r2SCANh gives monoclinic Zn2Al2S5 (space group #4) a calculated smallest direct band-gap energy E_g,dir of 4.38 eV, a crystallographic density D_x of 3.07 g/cm³ and an E_compound − E_competing phases of 15 meV atom⁻¹.
Experiment gives MgGeP2 (sphalerite, F-43m) a band gap of 2.0 eV and a density of 2.92 g/cm³ (298 K, X-ray). HSEsol predicts that chalcopyrite magnesium germanium diphosphide has a calculated smallest direct band-gap energy E_g,dir of 1.94 eV, a crystallographic density D_x of 3.05 g/cm³ and an E_compound − E_competing phases of 16 meV atom⁻¹.
HSE06+D3 gives orthorhombic YMoO3 (space group #62) a calculated smallest direct band-gap energy E_g,dir of 2.57 eV and a crystallographic density D_x of 6.57 g/cm³.
HSE predicts that Mg2ZnO3 (space group P-3m1) has a calculated smallest direct band-gap energy E_g,dir of 5.08 eV.
r2SCANh gives Ga2SiTe (space group I-42d) a calculated smallest direct band-gap energy E_g,dir of 1.66 eV, a calculated electronic band gap E_g with SOC included of 1.37 eV, a crystallographic density D_x of 4.77 g/cm³ and an E_compound − E_competing phases of 22 meV atom⁻¹.
HSE gives tetragonal CuGa3P2Se2 (space group #115) a calculated smallest direct band-gap energy E_g,dir of 1.55 eV, a crystallographic density D_x of 4.81 g/cm³ and an E_compound − E_competing phases of 9 meV atom⁻¹.
HSE predicts that monoclinic Bi3ScS6 (space group #11) has a calculated smallest direct band-gap energy E_g,dir of 1.71 eV.
HSE predicts that hexagonal Ba2Mn2P2O (space group #194) has a calculated smallest direct band-gap energy E_g,dir of 1.98 eV.
HSE predicts that tetragonal Hg2SnSiP4 (space group #82) has a calculated smallest direct band-gap energy E_g,dir of 1.18 eV.
HSE predicts that monoclinic Ag2HgSnTeSe3 (space group #8) has a calculated smallest direct band-gap energy E_g,dir of 0.26 eV.
Measurements on InGaP2 (R3m) find a band gap of 1.8 eV (spontaneously ordered sample, approximate value) and a band gap of 1.85 eV (CuPt-ordered, 298 K, ordered alloy, smallest gap observed). HSE gives CuPt-ordered InGaP2 a calculated smallest direct band-gap energy E_g,dir of 1.48 eV, a calculated electronic band gap E_g with SOC included of 1.45 eV, a crystallographic density D_x of 4.45 g/cm³ and an E_compound − E_competing phases of 40 meV atom⁻¹.
HSE predicts that tetragonal Ti2GeO6 (space group #136) has a calculated smallest direct band-gap energy E_g,dir of 2.97 eV and a calculated electronic band gap E_g with SOC included of 2.97 eV.